{"compound": "WMoC", "space_group": "Pna2_1", "method": "r2SCAN", "heat of formation [eV/atom]": -0.11}